Computed values

Formula  Space group  Theory  Contrast in directionality between electrons and holes from r²SCAN
InGeTe₃  R3̄, rhombohedral  derived from a calculation of effective masses (r2SCAN on HSE06+D3's structure, without spin-orbit coupling)  2.1